[SOGGA] TaCo (Pm-3m), -3% biaxial strain in the (001) plane, other dimensions held (remark: not the ground state): total magnetic moment per atom = 0.00 μB/atom
[PBEsol] FePdS2 (P-6m2), at a pressure of 4 GPa (remark: doubtful): total magnetic moment per atom = 0.21 μB/atom
[r2SCAN] VCo5Cu2 (I4/mmm) (remark: doubtful): total magnetic moment per atom = 0.79 μB/atom
[PBEsol+U] U3O8 (Cmmm), (010) biaxial strain, ε_∥ = +2.25%, ε_⊥ = 0: total magnetic moment per atom = 0.18 μB/atom
[AM05] PaAsSe (P4/nmm) (remark: doubtful): total magnetic moment per atom = 0.01 μB/atom
[PBEsol] MnCo2Zn3 (Cmmm), -0.5% (001) biaxial strain: total magnetic moment per atom = 0.88 μB/atom
[PBEsol] PbV5Ge6 (C222), on the lattice of PbSi5Ge6: total magnetic moment per atom = 0.71 μB/atom
[WC] MnCoGa (I4mm): total magnetic moment per atom = 1.40 μB/atom
[PBEsol] Ba3Cr2O8 (R-3m), +2.25% (10-10) biaxial strain: total magnetic moment per atom = 0.15 μB/atom
[r2SCAN-L] Gd2MoO2 (I4/mmm), +2% uniaxial deformation along [001], cell otherwise fixed: total magnetic moment per atom = 3.58 μB/atom
[r2SCAN] Ti3Co4Ag (P3m1): total magnetic moment per atom = 0.78 μB/atom
[mBEEF] Hf2MnFe3 (R-3m): total magnetic moment per atom = 1.22 μB/atom